Simulation summary

Crystal	Space group	System	Functional	Remark	Result
monoclinic ordered In0.5Ga0.5As0.5Sb0.25P0.25	#6	-	r²SCAN	doubtful: so small a gap may close between the k-points	computed VBM–CBM gap 0.08 eV
orthorhombic ordered NiGe0.5Si0.5(010) slab	#26	11.3 Å film	MACE-MPA-0 (machine-learned potential)	-	surface formation energy 1.86 J/m²
theta-Al2Cu(100) slab	#140	9.1 Å film	r²SCAN	-	surface formation energy 1.48 J/m²
Ba3ZrHf2O9	P4/mmm	Bi substituting for Hf, 1 in 4	r²SCAN	doubtful: the moment doesn't fit the electron count, so bands are partly filled on this k-mesh	computed largest spacing between adjacent energy levels near the Fermi level 1.466 eV; computed ε(lowest unoccupied) − ε(highest occupied) 0.000 eV
ScInO3	R3c	-	LDA	-	formation energy from the elements -3.03 eV/atom
CaMgS2	R-3m	-	HSE06@PBE	-	computed largest spacing between adjacent energy levels near the Fermi level 3.894 eV; computed ε(lowest unoccupied) − ε(highest occupied) 3.894 eV
monoclinic ordered Hf0.5Ti0.5MoC2	#12	-	GGA-PBE	-	electronic density of states near the Fermi level (within about 0.2 eV) 0.338 states/eV per atom; G_VRH 187.6 GPa; Young's modulus E in the Hill approximation 460.5 GPa; νH 0.228; longitudinal wave speed cL in a polycrystal 7.713 km s⁻¹; aggregate shear-wave velocity VS 4.581 km s⁻¹
orthorhombic WMo2Si6 (tungsten molybdenum silicide)	#21	-	PET-OMat-S+D3(BJ) (machine-learned potential)	-	lowest Γ-point phonon frequency excluding acoustic modes (imaginary reported as negative) 163.3 cm^-1
alumotantite (AlTaO4)	-	(010) surface, 5.6 Å film	HSE06@PBE	-	VBM depth below vacuum 8.79 eV
orthorhombic CoCrS2Br2	#25	two-dimensional structure, 1 layer	rVV10	doubtful	electronic density of states near the Fermi level (within about 0.2 eV) 0.205 states/eV per atom; degree of spin polarisation around EF 48.71 %
monoclinic SnHgSeTe	#6	Ga_{Hg} defect (next to 1 Se and 5 Te), under -1.6% of biaxial strain in the (100) plane ({100} on the underlying tetragonal axes), 1 in 8	rVV10	-	substitution energy E_sub -0.50 eV
trigonal ordered Mg0.25Zn0.75S0.5Se0.5	#156	Se_{i} (q = 0) defect, 32-atom cell, from the pure elements	LDA	doubtful: it includes the strain energy of another functional's geometry	formation enthalpy 1.45 eV
WS2	-	neutral W-on-S antisite in a sheet, 36-atom cell	GGA-PBE	doubtful	VBM depth below vacuum 4.81 eV
trigonal ordered Si0.5Ge0.5	#164	B_{Si} defect (next to 4 Si), under -1.2% of biaxial strain in the (0001) plane, 1 in 16	GGA-PBEsol	-	substitution energy E_sub 0.62 eV
TiPtSi2	Pmn21	-	GGA-PBEsol	-	mean atomic volume 14.2 Å³ per atom
tetragonal Cu-Zr compound CuZr2	#139	-	MS2	-	electronic density of states near the Fermi level (within about 0.2 eV) 0.564 states/eV per atom; avg. Fermi velocity vF 4.192 10⁵ m/s
KNb4O5F	P4/mmm	B substituting for O (4-fold site), 1 in 15	r²SCAN	-	unit cell dimension a 4.172 Å; unit-cell parameter c 8.417 Å; ⟨dNN⟩ (dopant site, 4-fold coordination) 2.126 Å; lattice volume change on a per-atom basis 1.028 %
trigonal MgCu3S2Se2	#156	-	r2SCAN+SOC	-	electronic density of states near the Fermi level (within about 0.4 eV) 0.600 states/eV per atom
cubic BaPtP (barium platinum phosphide)	#198	Sr_{Ba} defect, 1 in 8	GGA-PBE	-	substitution energy E_sub 0.06 eV
Co4Cu	Immm	(001) surface, 12.2 Å film	LDA	-	average nearest-neighbor distance ⟨dNN⟩ 2.367 Å; separation of the film's two opposite outermost atomic planes 10.78 Å; smallest interatomic separation 2.350 Å
monoclinic ordered Mg0.5Zn0.5O	#8	Al_{Mg} defect (site 1 of 2), 1 in 9	r²SCAN	-	unit cell dimension a 5.625 Å; b-axis length 9.746 Å; unit-cell parameter c 5.179 Å; ⟨dNN⟩ (dopant site, 4-fold coordination) 1.794 Å; lattice volume change on a per-atom basis 0.081 %
trigonal NiZnInSb (nickel zinc indium antimonide)	#156	(11-20) surface, 8.5 Å film	SevenNet-0 (machine-learned potential)	-	surface formation energy 0.54 J/m²
Nb2AlC MAX phase(10-10) slab	-	13.5 Å film	GGA-PBEsol	-	E_vac − EF 4.08 eV
rhombohedral ordered Ta0.8Nb0.2C	#166	Si_{C} defect (site 2 of 3), 1 in 20	r²SCAN	doubtful: it includes the strain energy of another functional's geometry	substitution energy E_sub 3.85 eV